Computed values

derived from a calculation of effective masses (r²SCAN on HSE06+D3's structure, without spin-orbit coupling) run on BaYAgTe₃ (space group Cmcm, orthorhombic) finished: electron–hole directional contrast (r2SCAN) = 1.1
derived from a calculation of effective masses (r²SCAN on HSE06+D3's structure, without spin-orbit coupling) run on chalcopyrite zinc silicon phosphide (space group I4̄2d, tetragonal) finished: electron–hole directional contrast (r2SCAN) = 4.6